Calculated properties

A (010)-oriented surface of orthorhombic In6AsSb5 (space group Amm2, no. 38) (8.9 Å film) was studied in MACE-MPA-0 (machine-learned potential), where its surface energy γ equals 0.27 J/m2. A (11-20)-oriented surface of trigonal Ni2Co3Ir (space group P3m1, no. 156) (7.7 Å film) was studied in PBEsol, where its surface energy γ equals 2.78 J/m2. Within PET-OMat-S (machine-learned potential), a (010)-oriented surface of orthorhombic GaIn3P3Sb (space group Amm2, no. 38) (12.5 Å film) is found to have a surface energy γ of 0.61 J/m2. A (100)-oriented surface of orthorhombic Zn2NBr (space group Pna2_1, no. 33) (6.2 Å film) was studied in vdW-DF-cx (remark: doubtful: it includes the strain energy of another functional's geometry), where its surface energy γ equals 0.82 J/m2.